Computed values

Task: estimate the GGA-PBE result for Ru2Ba2N3F3 (space group No. 42).
Answer: volume 19.6 A^3/atom

Q: What does GGA-PBE give for ordered Mg0.25Cd0.75O (space group No. 215)?
A: The volume is 15.7 A^3/atom.

Q: What does MACE-MPA-0 (machine-learned potential) give for CdHgSeTe (space group P3m1)?
A: The volume is 33.8 A^3/atom.

Task: estimate the MACE-MPA-0 (machine-learned potential) result for CaSrTi2O6 (space group P4mm) (+1.5% biaxial strain in the (001) plane).
Answer: volume 12.3 A^3/atom